Calculated properties

## Ag2 Cu1 O12 P4 (001) surface (C2/c), O termination above O and P, from the bulk band edges
r2SCAN meta-GGA results
ionisation energy: 7.82 eV

## ordered zinc-blende SiGe, interstitial Ta diffusion, net charge 0, unpaired electrons: 1
HSE06 hybrid DFT results
remark: If the spin changes on the way, to 3 unpaired electrons, the barrier in r2SCAN could be as low as 2.05 eV; If the spin changes on the way, to 3 unpaired electrons, the barrier in HSE06 could be as low as 2.01 eV
migration energy barrier for 3D percolation: 2.26 eV